crystal & symmetry & functional & result \\
\hline
molybdenum digermanide & P6_222 & r2SCAN & plasma energy 0.48 eV; root mean square (RMS) electron velocity on the Fermi surface 1.67 ×10⁵ m/s; electrical resistivity times electron MFP 396 ×10⁻¹⁶ Ω m²; lowest plasma frequency ω_p 0.40 eV; maximum Drude plasma frequency 0.51 eV; best-axis ρλ 356 ×10⁻¹⁶ Ω m² \\
Y3IrGa3Ge2 & P-62m & r2SCAN & plasma energy 2.94 eV; root mean square (RMS) electron velocity on the Fermi surface 5.33 ×10⁵ m/s; electrical resistivity times electron MFP 31.4 ×10⁻¹⁶ Ω m²; lowest plasma frequency ω_p 2.75 eV; maximum Drude plasma frequency 3.29 eV; best-axis ρλ 22.2 ×10⁻¹⁶ Ω m² \\
Ca2LaSc & P4mm & r2SCAN & plasma energy 1.83 eV; root mean square (RMS) electron velocity on the Fermi surface 2.42 ×10⁵ m/s; electrical resistivity times electron MFP 38.2 ×10⁻¹⁶ Ω m²; spin polarization P of the electric current 4 % \\
Ni2RhPt8 & C2/m & r2SCAN & plasma energy 4.31 eV; root mean square (RMS) electron velocity on the Fermi surface 3.15 ×10⁵ m/s; electrical resistivity times electron MFP 9.66 ×10⁻¹⁶ Ω m²; lowest plasma frequency ω_p 3.87 eV; maximum Drude plasma frequency 4.71 eV; best-axis ρλ 7.90 ×10⁻¹⁶ Ω m² \\
ZrFeZn2 & Cmcm & r2SCAN & plasma energy 3.08 eV; root mean square (RMS) electron velocity on the Fermi surface 2.90 ×10⁵ m/s; electrical resistivity times electron MFP 16.5 ×10⁻¹⁶ Ω m²; lowest plasma frequency ω_p 2.62 eV; maximum Drude plasma frequency 3.62 eV; best-axis ρλ 12.6 ×10⁻¹⁶ Ω m² \\
SrSc4Ni5 & P4/mmm & r2SCAN & plasma energy 4.64 eV; root mean square (RMS) electron velocity on the Fermi surface 4.77 ×10⁵ m/s; electrical resistivity times electron MFP 11.5 ×10⁻¹⁶ Ω m²; lowest plasma frequency ω_p 2.39 eV; maximum Drude plasma frequency 5.43 eV; best-axis ρλ 8.69 ×10⁻¹⁶ Ω m² \\
Ag3Cr2TiSe6 & C2/m & r2SCAN & plasma energy 0.26 eV; root mean square (RMS) electron velocity on the Fermi surface 1.37 ×10⁵ m/s; lowest plasma frequency ω_p 0.24 eV; maximum Drude plasma frequency 0.28 eV; best-axis ρλ 984 ×10⁻¹⁶ Ω m²; spin polarization P of the electric current -100 % \\
Ta3PdCu & I4mm & r2SCAN & plasma energy 4.44 eV; root mean square (RMS) electron velocity on the Fermi surface 4.71 ×10⁵ m/s; electrical resistivity times electron MFP 12.6 ×10⁻¹⁶ Ω m²; lowest plasma frequency ω_p 2.61 eV; maximum Drude plasma frequency 5.11 eV; best-axis ρλ 9.47 ×10⁻¹⁶ Ω m² \\
Sr2In3 & Cmce & r2SCAN & plasma energy 3.23 eV; root mean square (RMS) electron velocity on the Fermi surface 4.99 ×10⁵ m/s; electrical resistivity times electron MFP 27.0 ×10⁻¹⁶ Ω m²; lowest plasma frequency ω_p 2.12 eV; maximum Drude plasma frequency 4.20 eV; best-axis ρλ 19.2 ×10⁻¹⁶ Ω m² \\
BaCaPd & Pmma & r2SCAN+rVV10 & plasma energy 1.91 eV; root mean square (RMS) electron velocity on the Fermi surface 4.17 ×10⁵ m/s; electrical resistivity times electron MFP 60.5 ×10⁻¹⁶ Ω m²; lowest plasma frequency ω_p 1.78 eV; maximum Drude plasma frequency 1.98 eV; best-axis ρλ 57.0 ×10⁻¹⁶ Ω m² \\
Th3Ir2Ge4 & C2/m & r2SCAN & plasma energy 2.33 eV; root mean square (RMS) electron velocity on the Fermi surface 3.74 ×10⁵ m/s; electrical resistivity times electron MFP 36.3 ×10⁻¹⁶ Ω m²; lowest plasma frequency ω_p 2.08 eV; maximum Drude plasma frequency 2.49 eV; best-axis ρλ 33.2 ×10⁻¹⁶ Ω m² \\
PtInGe & C2/m & r2SCAN & plasma energy 5.53 eV; root mean square (RMS) electron velocity on the Fermi surface 8.32 ×10⁵ m/s; electrical resistivity times electron MFP 14.4 ×10⁻¹⁶ Ω m²; lowest plasma frequency ω_p 4.50 eV; maximum Drude plasma frequency 6.52 eV; best-axis ρλ 11.2 ×10⁻¹⁶ Ω m² \\